Compound  Space group  Method  Remark  Result
La6CrGe2S14  P1, no. 1  r²SCAN  -  effective mass of holes at an angle of 24° to [10−1] 32 m_0; mh at 25° to the (100) plane normal 35 m_0; hole effective mass at 2° from the b axis 39 m_0
Ca2Rh3AuSn4  P-4m2, no. 115  r²SCAN  -  unscreened free-electron (Drude) plasma energy 4.39 eV; lowest unscreened intraband plasma energy over electric-field directions 3.36 eV; lowest plasmon energy 11.98 eV; plasmonic quality factor −ε1/ε2 at 633 nm 0.60; opaque-surface solar absorptance α_sol 35 %; VLT (10 nm film) 42 %
CaMn2O4  Fddd, no. 70  r2SCAN+U  -  mean Bader charge on calcium atoms 1.60 e; mean Bader charge on manganese atoms 1.76 e; mean Bader charge on oxygen atoms -1.28 e
Ba6BiS2I3  C2/m  r2SCAN+rVV10  -  per-atom electron population of the occupied Ba(5p) states 6.0; DOS-weighted average of E − EF over occupied Ba 5p states -14.91 eV; per-atom electron population of the occupied Bi(6s) states 1.8; DOS-weighted average of E − EF over occupied Bi 6s states -10.57 eV; per-atom electron population of the occupied Bi(6p) states 5.0; DOS-weighted average of E − EF over occupied Bi 6p states -2.07 eV
Mg2V3O8  P63mc  r2SCAN+U  -  per-atom electron population of the occupied V(3d) states 2.9; V 3d-band center vs. VBM (occupied states) -3.68 eV; per-atom electron population of the occupied O(2p) states 5.0; O 2p-band center vs. VBM (occupied states) -3.80 eV
Ba2Pt4In3Sn  P-4m2, no. 115  r²SCAN  -  mean Bader charge on barium atoms 1.33 e; mean Bader charge on platinum atoms -1.20 e; mean Bader charge on indium atoms 0.57 e; mean Bader charge on tin atoms 0.44 e
NdPaSe4  C2/m, no. 12  HSE  4f levels left out  computed band gap 1.81 eV
Y3Ni2Si4  C2/m  r²SCAN  -  lightness (L*) 69; a* 7; CIELAB b* (+ yellow, − blue) 5; colour coordinate C* (CIELAB) 9